compound & space group & system & functional & remark & result & lab value \\
\hline
ReMoTe$_4$ & P$\bar{6}$m2 & - & r²SCAN & - & spin polarization around the Fermi energy 79.20 %; maximum site-projected spin moment 1.012 Bohr magnetons & - \\
TiMnCrO6 & P312 & - & r²SCAN & not the ground state & spin polarization around the Fermi energy 100 %; maximum site-projected spin moment 2.783 Bohr magnetons & - \\
Ag6Co & R-3 & - & GGA-PBEsol & - & spin polarization around the Fermi energy -56.12 %; polycrystalline shear modulus in the Voigt-Reuss-Hill approximation 39.06 GPa; polycrystalline Young's modulus (Hill) 106.3 GPa; stiffness matrix element C11 193.6 GPa; stiffness matrix element C12 100.3 GPa; stiffness matrix element C13 87.18 GPa & - \\
Mo$_2$NbTiO$_6$ & R3 & constrained to the TiVMo$_2$O$_6$ lattice & r²SCAN & doubtful & spin polarization around the Fermi energy -77.76 % & - \\
Au$_3$Co & Pm$\bar{3}$m & constrained to the CoPt$_3$ lattice & MN15-L & doubtful & spin polarization around the Fermi energy -53.58 % & - \\
Ga$_3$Co$_2$Fe & P4/mmm & (001) in-plane biaxial strain of +1% & r²SCAN & - & spin polarization around the Fermi energy -10.53 %; maximum site-projected spin moment 1.955 Bohr magnetons & - \\
VTlAgF$_6$ & F$\bar{4}$3m & (111) in-plane biaxial strain of -3% & r²SCAN & - & spin polarization around the Fermi energy 100 %; maximum site-projected spin moment 1.021 Bohr magnetons; mean in-plane stress σ$_∥$ (positive = tensile) -0.700 GPa & - \\
IrSrBaO$_4$ & I4mm & - & GGA-PBEsol & - & spin polarization around the Fermi energy -8.10 %; maximum site-projected spin moment 0.181 Bohr magnetons & - \\
CaLa2RhO6 & R-3 & -1.5% biaxial strain in the (0001) plane & r²SCAN & - & spin polarization around the Fermi energy -99.54 %; maximum site-projected spin moment 0.570 Bohr magnetons; strain energy 4.912 meV atom⁻¹; mean in-plane stress σ$_∥$ (positive = tensile) -3.905 GPa & - \\
Y2TiCoSi2 & P-4m2 & - & r²SCAN & - & spin polarization around the Fermi energy -10.05 %; maximum site-projected spin moment 1.343 Bohr magnetons & - \\
NaAu3MnTe4 & P-43m & - & GGA-PBEsol & - & spin polarization around the Fermi energy 61.74 %; maximum site-projected spin moment 3.377 Bohr magnetons & - \\
FeCu$_5$ & Cmmm & - & r²SCAN & - & spin polarization around the Fermi energy -39.92 %; polycrystalline shear modulus in the Voigt-Reuss-Hill approximation 55.68 GPa; polycrystalline Young's modulus (Hill) 149.5 GPa; Poisson's ratio from the Hill-averaged bulk and shear moduli 0.343; longitudinal wave speed c$_L$ in a polycrystal 5.125 km/s; S-wave velocity of the polycrystalline material 2.507 km/s & - \\
Ti$_2$MoNbO$_8$ & C222 & -4.5% (001) biaxial strain, out-of-plane dimension fixed & GGA-PBEsol & - & spin polarization around the Fermi energy 1.71 %; maximum site-projected spin moment 1.054 Bohr magnetons & - \\
ReZr$_2$Te$_6$ & C2/m & - & rev-vdW-DF2 & doubtful & spin polarization around the Fermi energy -9.02 %; maximum site-projected spin moment 0.759 Bohr magnetons & - \\
ReKF$_6$ & Fm$\bar{3}$m & ε_[110] = +1%, uniaxial & WC & - & spin polarization around the Fermi energy 100 %; maximum site-projected spin moment 1.367 Bohr magnetons & - \\
VSn2S3Te2Se & Cm & on the lattice of TaSn2S3Te2Se & LDA & - & spin polarization around the Fermi energy 51.83 %; maximum site-projected spin moment 0.955 Bohr magnetons & - \\
Pt$_6$CrNb & P$\bar{6}$m2 & - & r²SCAN & - & spin polarization around the Fermi energy 40.36 %; polycrystalline shear modulus in the Voigt-Reuss-Hill approximation 84.36 GPa; polycrystalline Young's modulus (Hill) 227.6 GPa; stiffness matrix element C11 391.6 GPa; stiffness matrix element C12 185.6 GPa; stiffness matrix element C13 183.0 GPa & - \\
Mn3Cr5Fe3Si5 & R3m & +3% biaxial strain in the (0001) plane & r²SCAN & doubtful & spin polarization around the Fermi energy 28.24 %; maximum site-projected spin moment 3.155 Bohr magnetons; strain energy 49.36 meV atom⁻¹; mean in-plane stress σ$_∥$ (positive = tensile) 5.725 GPa & - \\
Sn$_2$Au$_2$Ce & I4/mmm & - & HSE & - & spin polarization around the Fermi energy -0.53 % & - \\
SnNi$_2$Co$_2$U & Imm2 & +3.6% (100) biaxial strain, out-of-plane dimension fixed & GGA-PBEsol & doubtful & spin polarization around the Fermi energy -28.73 %; maximum site-projected spin moment 1.138 Bohr magnetons; strain energy 38.60 meV atom⁻¹; mean in-plane stress σ$_∥$ (positive = tensile) 11.39 GPa & - \\
CoIrLu$_2$ & P4/mmm & constrained to the Sc$_2$IrCo lattice & revTPSS & doubtful & spin polarization around the Fermi energy 32.96 %; maximum site-projected spin moment 0.636 Bohr magnetons & - \\
Ni$_4$Au$_5$ & C2/m & - & mBEEF & doubtful & spin polarization around the Fermi energy -58.21 % & - \\
NiPt$_2$Co$_3$Pd$_2$ & I$\bar{4}$m2 & - & GGA-PBEsol & - & spin polarization around the Fermi energy -65.08 %; maximum site-projected spin moment 1.912 Bohr magnetons & - \\
iron digermanide & I4/mcm & ε_[100] = +3%, uniaxial & rVV10 & - & spin polarization around the Fermi energy -7.14 %; maximum site-projected spin moment 1.366 Bohr magnetons & unstrained FeGe2 (I4/mcm): ordered moment 1 μB (for Fe, 4.2 K, approximate) \\